Within HSE06, a near-interface O vacancy with both H and F added, for a-SiO2 on a-InGaZnO4 (2.2 Å deep in a-InGaZnO4, measured from interface 1) (remark: one site in one model; a lower structure may be missing; not checked against measurements) is found to have an energy released on binding free H and F atoms, with the system held at charge +2 throughout of 8.07 eV, a binding energy relative to free H and F atoms, positive for bound, Fermi level at the valence-band edge (E_F = E_VBM) of amorphous InGaZnO4 of 8.07 eV and a binding energy w.r.t. gas-phase H and F atoms, one of each (positive when bound), mid-gap Fermi level of a-InGaZnO4 of 8.07 eV.